First-principles data

## SbAsI₆ [R3], sheet, thickness 1 layer
r2SCAN+rVV10 results
IP: 6.23 eV